Calculated properties

When Ta₂NbN₃ [P6̄2m, hexagonal] ([0001] axis strained uniaxially by +2%) is calculated with GGA-PBEsol, the density of states within about 0.4 eV of the Fermi level is 0.115 states/eV per atom, the energy relative to the unstrained cell is 8.169 meV/atom and the uniaxial stress, positive in tension is 11.54 GPa.
When MnCo [P4/mmm] (on the lattice of MnPd) is calculated with LAK (remark: doubtful: it relaxed to a cell whose proportions differ from the given one's by over 8%), the density of states within about 0.4 eV of the Fermi level is 0.624 states/eV per atom, the spin polarisation near the Fermi level is -19.20 % and the largest spin moment on one atom is 4.270 μB.
When Ru₄IrCu₃Al₆ [Amm2, orthorhombic] (biaxial ε_∥ = +0.5%, (001) plane) is calculated with vdW-DF, the density of states within about 0.4 eV of the Fermi level is 0.489 states/eV per atom.
When LiFe₆Ge₃Si [R3m, rhombohedral] ([0001] axis strained uniaxially by -3.6%) is calculated with revTPSS, the density of states within about 0.4 eV of the Fermi level is 0.699 states/eV per atom, the spin polarisation near the Fermi level is -31.59 % and the largest spin moment on one atom is 1.909 μB.
When Ca3CdCu2O6 [P2/m] is calculated with GGA-PBE, the density of states within about 0.4 eV of the Fermi level is 0.141 states/eV per atom.
We ran GGA-PBE on MnFe₂Ge [R3̄m, rhombohedral] (biaxial ε_∥ = +3%, (0001) plane) (remark: doubtful) and found that its density of states within about 0.4 eV of the Fermi level is 0.836 states/eV per atom, its largest spin moment on one atom is 2.588 μB, its energy relative to the unstrained cell is 27.46 meV/atom and its mean in-plane stress, positive in tension is 11.93 GPa.
We ran SCAN on NbSi₃C₂Ge₂ [P3m1, trigonal] and found that its density of states within about 0.4 eV of the Fermi level is 0.357 states/eV per atom.
When WSiC2 [P63mc] is calculated with GGA-PBEsol, the density of states within about 0.4 eV of the Fermi level is 0.439 states/eV per atom.
We ran rev-vdW-DF2 on V₂Al₅ [P4/mbm, tetragonal] (biaxial ε_∥ = +0.5%, (001) plane) and found that its density of states within about 0.4 eV of the Fermi level is 0.593 states/eV per atom.
When ZnMnTe₂ [Pmmm, orthorhombic] (with the lattice vectors of CdMnTe₂) is calculated with GGA-PBEsol, the density of states within about 0.4 eV of the Fermi level is 0.294 states/eV per atom and the largest spin moment on one atom is 3.973 μB.
When CoZnO₂ [P3m1, trigonal] (spin polarization neglected) is calculated with r²SCAN, the density of states within about 0.4 eV of the Fermi level is 0.614 states/eV per atom and the energy relative to the ferromagnetic start is 1588 meV per Co atom.
When Zr₁₀Al₃Sb₃ [P6̄2m, hexagonal] ((0001) in-plane biaxial strain of +2.4%, no out-of-plane cell relaxation) is calculated with GGA-PBE, the density of states within about 0.4 eV of the Fermi level is 0.674 states/eV per atom, the energy relative to the unstrained cell is 21.42 meV/atom and the mean in-plane stress, positive in tension is 6.198 GPa.
When CuO [P63/mmc] (at 2 GPa) is calculated with r2SCAN+rVV10 (remark: doubtful), the density of states within about 0.4 eV of the Fermi level is 0.856 states/eV per atom.
We ran GGA-PBE on ZrSn₃S₆Te₂ [Cm, monoclinic] (biaxial ε_∥ = +3.6%, (001) plane) and found that its density of states within about 0.4 eV of the Fermi level is 0.238 states/eV per atom and its mean in-plane stress, positive in tension is 1.111 GPa.
We ran GFN1-xTB (tight binding) on Nb₃ReS₄Se₄ [P3m1, trigonal] (biaxial ε_∥ = +1%, (0001) plane) (remark: doubtful: it relaxed to a cell whose proportions differ from the given one's by over 8%) and found that its density of states within about 0.4 eV of the Fermi level is 0.923 states/eV per atom, its energy relative to the unstrained cell is 1.353 meV/atom and its mean in-plane stress, positive in tension is 1.044 GPa.
We ran GGA-PBEsol on Zr₂Mo₂C₃Si [P6₃mc, hexagonal] (uniaxial [11̄00] strain of +1.5%, laterally clamped) and found that its density of states within about 0.4 eV of the Fermi level is 0.377 states/eV per atom, its energy relative to the unstrained cell is 3.549 meV/atom and its uniaxial stress, positive in tension is 5.908 GPa.
When Ti₃NbO₈ [P2/m, monoclinic] (biaxial ε_∥ = -3%, (100) plane) is calculated with rVV10 (remark: doubtful), the density of states within about 0.4 eV of the Fermi level is 0.279 states/eV per atom.
When ScB₂As₃ [P3̄m1, trigonal] is calculated with LDA, the density of states within about 0.4 eV of the Fermi level is 0.515 states/eV per atom.
When W₂MoNbSe₈ [P3m1, trigonal] (at 4 GPa) is calculated with PBE+rVV10L, the density of states within about 0.4 eV of the Fermi level is 0.216 states/eV per atom.
We ran r²SCAN on ZrSi₅C₂Ge₄ [Cm, monoclinic] (remark: doubtful) and found that its density of states within about 0.4 eV of the Fermi level is 0.068 states/eV per atom.
We ran RPBE on Ni2SeTe [P-4m2] and found that its density of states within about 0.4 eV of the Fermi level is 0.941 states/eV per atom.
We ran GGA-PBEsol on MnPd₂ [Pnma, orthorhombic] and found that its density of states within about 0.4 eV of the Fermi level is 0.556 states/eV per atom and its largest spin moment on one atom is 3.738 μB. Measurements on MnPd2 (Pnma) find an ordered moment of 4 μB (orthorhombic, powder, for Mn, sample with 32 at% Mn, neutron diffraction).
We ran GGA-PBE on Ga3Al3N5P [P3m1] (+0.5% uniaxial strain along [1-100]) and found that its density of states within about 0.4 eV of the Fermi level is 0.053 states/eV per atom, its energy relative to the unstrained cell is 0.215 meV/atom and its uniaxial stress, positive in tension is 1.146 GPa.
When Hf₃CN₂ [C2/m, monoclinic] is calculated with GGA-PBEsol, the density of states within about 0.4 eV of the Fermi level is 0.255 states/eV per atom and the energy relative to the C2/m order with 50% unlike pairs is 9.566 meV/atom.